fluorine-terminated (101) surface of α-cristobalite SiO2 with 4.9 F atoms/nm², Al atom (bonded to 3 Cl, and to F of the surface) of intact adsorbed AlCl3, coverage 0.61 per nm² / r2SCAN+rVV10 / shortest Al-Cl bond distance: 2.08 angstrom / longest Al–Cl bond length: 2.10 angstrom / r(Al_ads–F_surf): 1.98 angstrom / perpendicular height above the outermost heavy atom of the adsorbate-free substrate: 1.4 angstrom